| Formula | Space group | System | Method | Remark | Result |
|---|---|---|---|---|---|
| AuSnIrS3 | #63 | - | DFT-r2SCAN | - | EFG V_zz (Ir) -9.70 ×10²¹ V/m²; electric field gradient asymmetry η at the iridium nucleus 0.96; modulus of the iridium nuclear quadrupole coupling e²Qq/h 191 MHz; Ir NQR frequency ν_NQR (highest line) 109 MHz |
| VMnAlB2 | #38 | - | r²SCAN with spin–orbit coupling | - | orbital moment per Mn atom (M ∥ a) 0.019 μB; orbital magnetic moment of vanadium with spins along [0 1 −0.18] -0.008 μB; orbital magnetic moment of manganese with spins along [0 1 −0.18] 0.017 μB |
| ScOCl | #59 | point defect Zr_Sc | r²SCAN+rVV10 with HSE06 band edges | - | (−/2−) CTL below the CBM 0.26 eV |
| BaZnO2 | P3121 | La on Ba's site, in the growth that favours it most | r²SCAN with HSE06 band edges | further charges may be stable | ΔH_f (E_F = E_VBM + E_g/2) -0.18 eV |
| CdSe/In0.75Ga0.25P0.375Sb0.625 on GaSb(110) | - | - | HSE06 with spin–orbit coupling | - | calculated bandgap of the second layer 0.434 eV |
| Ba2LaNbO6 | #12 | point defect W_Nb | r²SCAN with HSE06 band edges | further charges may be stable | ZPL position for hole capture by a center of charge 0 3.73 eV; relaxation energy for hole capture in charge state 0 0.90 eV; average vibrational quantum for hole capture by a center of charge 0 82 meV; lower bound on the electron–phonon coupling strength (Huang–Rhys S) for hole capture at defect charge 0 11.1; crossing-point barrier for nonradiative multiphonon hole capture by the center in charge state 0 2.20 eV; free-to-bound emission peak (radiative hole capture, initial q = 0) 2.82 eV |
| vertical MgPSe3/BiTeBr heterostructure of monolayers | - | - | r²SCAN+rVV10 | - | interface dipole Δ -0.021 eV |
| hexagonal ZrB2(11-20) on tetragonal PdSe(110) | - | - | r²SCAN+rVV10 | - | interface dipole Δ -1.38 eV |
| Ba3AgAl | P21/m | - | DFT-r2SCAN | - | Drude plasma frequency 1.39 eV; root-mean-square Fermi velocity 1.97 ×10⁵ m/s; ρλ 52.5 ×10⁻¹⁶ Ω m²; minimum unscreened plasma frequency 1.05 eV; maximum plasma frequency 1.71 eV; electrical resistivity times electron mean free path (ρ·λ) for transport along the best axis 36.1 ×10⁻¹⁶ Ω m² |
| Cu2NiBr8 | #2 | - | DFT-HSE06 | - | largest sphere-integrated Ni moment magnitude 1.63 μB; largest sphere-integrated Cu moment magnitude 0.54 μB; largest sphere-integrated Br moment magnitude 0.14 μB |
| BaCo2Ge2 | I4/mmm | - | DFT-r2SCAN | The state that began with all its spins parallel has lost its moments, and lies 26 meV per spin above this order in r2SCAN, which is far less than parallel spins do in the model. So its spins don't follow the model, and none of these values can be relied on | magnon bandwidth 238 meV; minimum magnon velocity v_min 60 km/s |
| SrMn(PO4)2 | #147 | - | r²SCAN with spin–orbit coupling | - | MAE per unit volume 0.0082 MJ/m³; magnetocrystalline anisotropy energy 0.0073 meV per magnetic atom |